bare cubic TaN(100), recoil ejection of N from the surface, kick 25° from the outward normal at a random open azimuth to the N atom, which has 5 N-Ta bonds to the surface and is outermost, 0.77 nm² cell at 0 K by r2SCAN meta-GGA (remark: not checked against measurements; r2SCAN probably overstates the slab's magnetism) => frozen-atom removal energy (to take neutral N far away with every atom frozen) 7.42 eV
2H-AlN, H interstitial defect adjacent to a Hf substitutional on Al, charge 0, Cs symmetry, local vibrational mode: the 3rd highest of 3 by r2SCAN meta-GGA => harmonic wavenumber 1289 cm-1, harmonic wavenumber (D in place of the defect's H) 949 cm-1
amorphous In$_{2}$O$_{3}$, In atom (bonded to 6 O; 3.66 Å from the defect) at interstitial H (charge -1; as H on metal; nearest metals In at 1.7 Å, In at 3.1 Å, In at 3.1 Å, In at 3.2 Å and In at 3.5 Å) by r2SCAN meta-GGA (remark: not checked against measurements; a learned potential made the glass; usually not the lowest form at this charge; includes a lasting rearrangement of the glass; without the cell's charged background, about 0.2 eV higher per unit of positive charge; with the core hole its sign may differ) => initial-state In 1s binding-energy shift (relative to its element's mean in the defect-free film) 0.12 eV, initial-state In 1s binding-energy shift (relative to the same atom without the defect) 0.08 eV
NiSi (Pnma), Ga–O complex, with Ga substituting for Si and O sitting off-center in the Ni vacancy,, MnP prototype, 96-site cell, pair distance d = 4.47 Å vs 3.75 Å between their ideal sites, no host neighbors in common, O 3-fold coordinated by Si by r2SCAN meta-GGA => change in the relaxation volume on pairing -0.2 Å³, largest displacement of a host atom 0.32 Å, Bader charge of Ga 0.46 e, shortest Ga-Ni distance 2.38 Å, displacement of Ga off the lattice site 0.08 Å, Bader charge of O -1.73 e
amorphous SiO2 with 4.1 OH per nm², reaction O-H* + O-Ti(OEt)3* → (O)2Ti(OEt)2* + EtOH (later ligand exchange; following O-H* + Ti(OEt)4 → O-Ti(OEt)3* + EtOH; the grafted Ti is bonded to one O of the surface), 1.45 nm² cell by transition-state theory on HSE06-D3(BJ)//r²SCAN+rVV10 with a ωB97M-V cluster correction (remark: r2SCAN+rVV10 missed its lab check on barriers; may be largely strain; one patch of a glass that a learned potential made; the products lie above the transition state) => log10 of the rate constant of crossing the barrier in s⁻¹ (100 °C) 2.7, log10 of the rate constant of crossing the barrier in s⁻¹ (200 °C) 4.7, log10 of the rate constant of crossing the barrier in s⁻¹ (300 °C) 6.0, log10 of the rate constant of crossing the barrier in s⁻¹ (400 °C) 6.9
aqueous cleavage of the Si-O bond of Si(OH)2-O in the ring Si(OH)2O(Si(OH)2O) (a cluster model of strained SiO2) by HF with H3O⁺, 3 extra explicit H2O, [preassociated etchant] = 1 M, associative mechanism by ωB97M-V/C-PCM//B3LYP-D4 (remark: this method missed its lab check; no saddle was found, so a constrained structure stands in for it; in ωB97M-V/SMD it lies below a neighboring minimum, so is no barrier from that side) => Gibbs energy of the second transition state relative to the separated reactants (Si-O breaks, 25 °C) -15.1 kJ/mol
4H-SiC, Cl substitutional on C adjacent to an As substitutional on Si, 4H polytype, charge -1, spin 1/2, on the hexagonal site of C and the hexagonal site of Si, about C1 symmetry, nucleus: Si with 4 C at 1.88 to 1.89 Å, 2.67 Å from the atom with the most spin by r²SCAN on HSE06 geometries => net spin on the atom (in its Voronoi cell) 0.056 electrons
amorphous Ga-Zn oxide (Ga:Zn = 1:1), O atom (bonded to 2 Ga and 2 Zn; to 3 Ga and 1 Zn without the defect; 1.51 Å from the defect) at an O vacancy holding one H (charge +1; as H on metal; the missing O was bonded to 1 Ga and 3 Zn; nearest metals Zn at 2.0 Å, Zn at 2.0 Å, Ga at 2.1 Å, Zn at 2.1 Å and Ga at 3.2 Å) by HSE06 on r²SCAN geometries (remark: such values missed their lab check; a learned potential made the glass) => quadrupole coupling C_Q of ¹⁷O -4.06 MHz
Ru(tmm)(CO)3 adsorbed on Al-terminated RuAl(100) precovered with 5.0 C2H5 per nm², 1.61 nm² cell, tmm: trimethylenemethane by RPBE//rev-vdW-DF2 (remark: the same calculation in rev-vdW-DF2 missed its lab check on clean surfaces; it binds differently on the clean surface) => change in adsorption energy from the clean surface (positive if weaker) 0.45 eV
amorphous In-Ga-Zn oxide (In:Ga:Zn = 1:3:2), O atom (bonded to 1 In, 1 Ga and 1 Zn; 3.87 Å from the defect) at an O vacancy (charge 0; the missing O was bonded to 2 Ga and 2 Zn; nearest metals Zn at 1.5 Å, Ga at 1.5 Å, Zn at 2.3 Å, Ga at 2.3 Å and Ga at 3.5 Å) by HSE06 on r²SCAN geometries (remark: such values missed their lab check; a learned potential made the glass) => quadrupole coupling C_Q of ¹⁷O 6.93 MHz
Os (P63/mmc), C trapped at a vacancy, C next to 5 Os, including the vacancy's formation, C taken from diamond by r²SCAN+rVV10 on rescaled r²SCAN geometries (remark: not checked against measurements) => solution energy (without zero-point energy) 4.83 eV
am-HfO$_{2}$ with a surface F concentration of 6.7 at./nm², Cl atom (bonded to H, and to Hf of the surface; donating an H bond to F) of intact adsorbed HCl, θ = 0.84 nm⁻² by HSE06 ΔSCF on r²SCAN+rVV10 geometries (remark: its lab check passed, but had no case like this; one small patch, and a learned potential made the glass; the surface is metastable, as it has a lower form; at best metastable, as a reacted form is lower) => core-level Cl 2p3/2 binding energy (from the vacuum level of the adsorbate-free surface, calibrated to one measured line) 207.01 eV
Si(100)-(2×1):H with one H bonded to each Si of every dimer, band of the symmetric C-H stretch of CH3 bonded to C (4 modes per cell) at the reacting site after the step Si-H* + Ir(acac)3 → Si-Ir(acac)2* + Hacac, 1.2 nm² surface cell by r²SCAN+rVV10 (remark: the product may have lower forms) => harmonic wavenumber (intensity-weighted mean) 3019 cm-1, anharmonic wavenumber (Morse estimate) 2892 cm-1, harmonic wavenumber with D in place of H 2171 cm-1
(111) BaF$_{2}$, reaction Ba(C2H5)* + F* + C2H6(g) → Ba(C2H5)2* + HF(g) at a top Ba atom (originally bonded to 7 F), 1.48 nm² supercell by ωB97M-V//r²SCAN+rVV10 (remark: not checked against measurements) => reaction energy of the ligand's uptake 3.17 eV
amorphous Ga-Zn mixed oxide with a molar Ga-to-Zn ratio of 5:1, O atom (bonded to 2 Ga and 1 Zn; 2.98 Å from the defect) at interstitial H (charge +1; as a hydroxyl; nearest metals Ga at 2.4 Å, Zn at 2.5 Å, Ga at 3.0 Å, Ga at 3.1 Å and Ga at 3.2 Å) by r2SCAN meta-GGA (remark: such values missed their lab check; a learned potential made the glass) => quadrupole coupling C_Q of ¹⁷O 5.63 MHz, field-gradient asymmetry η 0.44
beta-Ga$_{2}$O$_{3}$, Re substitutional on Ga, Ga sublattice position coordinated by 6 O atoms, mean separation 2.00 Å, total spin magnetization 0 μB (charge state +4), 1 μB (charge state +3), metastable state of the +4 defect by HSE06 hybrid DFT (remark: the host also self-traps holes; such barriers missed their lab check, and real ones can be far lower) => classical capture barrier from the configuration-coordinate curves (hole capture at charge +3) 0.11 eV, Marcus capture barrier (hole capture at charge +3) 0.11 eV
CH$_{3}$CC(a) → CH$_{2}$CC(a) + H(a) on Ti$_{5}$Si$_{3}$(0001)-Si/Ti by r²SCAN+rVV10//rev-vdW-DF2 (remark: not checked against measurements; run without spin, with rev-vdW-DF2's change with spin added; the program warned about an electronic state) => reaction energy (each species adsorbed separately) -0.23 eV
Al(CH3)2Cl adsorbed on Al/Ni-terminated NiAl(110) precovered with 1.2 iPr-dad per nm², 1.64 nm² cell, iPr-dad: 1,4-diisopropyl-1,4-diazabutadiene by rev-vdW-DF2 (remark: this method missed its lab check on clean surfaces) => adsorption energy (negative if bound) -1.38 eV
Ru (P63/mmc), ordered alloy with Ge on 1 of 16 Ru sites, neutral Ru15Ge cell of symmetry P-6m2, in tension along [0001], other stresses relaxed by r2SCAN meta-GGA (remark: run without spin, though a magnetic state lies lower at the highest stress) => transverse strain (perpendicular to the load and to [2-1-10], at 11.2% tensile strain) -2.2 %, transverse strain (perpendicular to the load and to [2-1-10], at 12.5% tensile strain) -2.4 %, transverse strain (perpendicular to the load and to [2-1-10], at 15% tensile strain) -2.9 %
MoH2Cp2 adsorbed on Mo(111) by RPBE//rev-vdW-DF2 (remark: the same calculation in rev-vdW-DF2 missed its lab check on binding energies; an adsorbate's ring lies on the surface, and has nearly left its metal; some starts fell apart, so it may be short-lived) => harmonic free energy of adsorption at 10 Pa (200 °C) -1.58 eV, harmonic free energy of adsorption at 10 Pa (300 °C) -1.30 eV, harmonic free energy of adsorption at 10 Pa (400 °C) -1.02 eV
reaction SiH2Cl2* → SiHCl2* + H* on Si-terminated IrSi(011) (axes b < a < c) precovered with 2.5 CH2CHCH2 per nm², supercell area of 1.57 nm² by rev-vdW-DF2 (remark: not checked against measurements) => reaction energy (each species adsorbed separately) -1.48 eV
bulk BAs (F-43m) in which Zn substitutes for 3.12% of the B (N_Zn = 1.1×10²¹ cm⁻³), host at its undoped r2SCAN lattice constants, with an ordered array of neutral impurities by r2SCAN meta-GGA (remark: the same calculation in HSE06 missed its lab check) => change from spin-orbit coupling in the optical effective mass (undoped host with as many holes in rigid bands) 10 %
surface step Ir(CH$_{2}$CHCH$_{2}$)* + H* → Ir* + CH$_{3}$CHCH$_{2}$* on an Ir(100) surface by r²SCAN+rVV10//rev-vdW-DF2 (remark: the same calculation in rev-vdW-DF2 missed its lab check; the saddle is only one stage's, and another may be higher; DFT didn't follow the whole path; an earlier saddle may be higher) => activation barrier from the separately adsorbed reactants 1.19 eV
amorphous InGaZnO$_{4}$ surface carrying 6.9 × 10¹⁴ OH/cm², band of the Si-N stretch of NH bonded to C and Si (mixed with the rock of SiH2 bonded to N and O; one mode per cell) at the reacting site before the step O-SiH2(NHtBu)* + H2O → O-SiH2(OH)* + tBuNH2 (earlier: SiH2(NHtBu)2 binds at O-H and loses NHtBu as tBuNH2), 1.2 nm² surface cell by DFT (PBEsol) (remark: such values missed their lab check in r2SCAN+rVV10; one small patch, and a learned potential made the glass) => harmonic wavenumber 590 cm-1
individual O atom on an uncovered GaAs(110) substrate by rev-vdW-DF2 (remark: not checked against measurements) => adsorption energy from the free atom (negative if bound) -4.633 eV
amorphous In-Zn mixed oxide with a molar In-to-Zn ratio of 2:1, In atom (bonded to 5 O; 2.97 Å from the defect) at an O vacancy holding one H (charge +1; as H on metal; the missing O was bonded to 2 In and 2 Zn; nearest metals Zn at 1.8 Å, Zn at 2.0 Å, In at 2.1 Å, In at 3.0 Å and In at 3.7 Å) by HSE06 on r²SCAN geometries (remark: such values missed their lab check, which had only other elements; a learned potential made the glass; includes a lasting rearrangement of the glass) => quadrupole coupling C_Q of ¹¹⁵In 200 MHz
exchange reaction WH$_{3}$(O)Cl(g) + BH$_{3}$(g) → WH$_{4}$(O)(g) + BH$_{2}$Cl(g) by CCSD(T)//ωB97X-D3(BJ) (remark: not checked against measurements) => reaction enthalpy at 298 K 100.5 kJ/mol
tetragonal GeO$_{2}$, N substitutional on O adjacent to a Ga substitutional on Ge, most stable configuration of each charge state by DD-r²SCAN (remark: depends on the cell's size; not checked against measurements) => lowest principal value of the elastic dipole (positive if it expands the crystal) (charge +4, Fermi level at the valence band top) 18.6 eV, middle principal value of the elastic dipole (positive if it expands the crystal) (charge +4, Fermi level at the valence band top) 26.2 eV, highest principal value of the elastic dipole (positive if it expands the crystal) (charge +4, Fermi level at the valence band top) 39.0 eV
C-type Y$_{2}$O$_{3}$, N substitutional on O adjacent to an Al substitutional on Y, most stable configuration of each charge state by r2SCAN meta-GGA (remark: the supercell may bias an open shell's anisotropy; not checked against measurements) => slope of the formation energy with tensile biaxial strain in the (001) plane (charge +2, Fermi level at the valence band top, minimum over orientations) -8 meV/%, slope of the formation energy with tensile biaxial strain in the (001) plane (charge +2, Fermi level at the valence band top, maximum over orientations) 77 meV/%, slope of the formation energy with tensile strain under uniaxial stress along [110] (charge +2, Fermi level at the valence band top, minimum over orientations) -43 meV/%, slope of the formation energy with tensile strain under uniaxial stress along [110] (charge +2, Fermi level at the valence band top, maximum over orientations) 105 meV/%
amorphous In-Zn oxide (In:Zn = 1:2), O atom (bonded to 2 In and 2 Zn; to 2 In and 3 Zn without the defect; 2.90 Å from the defect) at interstitial H (charge +1; as a hydroxyl; nearest metals Zn at 2.5 Å, Zn at 2.6 Å, Zn at 2.6 Å, Zn at 2.7 Å and Zn at 2.9 Å) by HSE06 on r²SCAN geometries (remark: such values missed their lab check; a learned potential made the glass) => quadrupole coupling C_Q of ¹⁷O -2.23 MHz
gas-phase dissociation MnCp(CO)2(OH2) → MnCp(CO)(OH2) + CO by PBE0-D3(BJ)//ωB97X-D3(BJ) (remark: not checked against measurements; a ground state's spin is unsure) => bond dissociation energy at 0 K 1.26 eV
Nb6 adsorbed on clean wurtzite ZnO(10$\bar{1}$0), adsorption only, no surface reaction by HSE06+D3(BJ)//r²SCAN+rVV10 (remark: the same calculation in r2SCAN+rVV10 missed its lab check; a larger cell may hold a lower, longer shape; rests on an intact structure that is metastable against reacting with the surface; the program warned about an electronic state; the flat form isn't level) => energy of the heaped or upright form less the flat-lying form 0.32 eV